* adsorbate-free Si(001)-(2x1), band of the bend of GeH bonded to Ge and two Si (2 modes per cell) at the reacting site after the step SiHCl3(g) → SiCl3* + H* (at the two atoms of one dimer (bare Ge and bare Ge)), 2.4 nm² cell: r2SCAN+rVV10 (remark: the product may have lower forms) lowest harmonic frequency in the band 550 cm^-1, highest harmonic frequency in the band 564 cm^-1
* amorphous SiO₂ slab bearing 4.1 OH per square nanometer of surface, band of the umbrella of CH3 bonded to O (3 modes per cell) at the reacting site after the step O-H* + Si(nPr)(OMe)3 → O-Si(OMe)3* + C3H8, 1.5 nm² cell: r2SCAN+rVV10 (remark: such values missed their lab check in r2SCAN+rVV10; one small patch, and a learned potential made the glass; the product may have lower forms) lowest harmonic frequency in the band 1469 cm^-1, highest harmonic frequency in the band 1474 cm^-1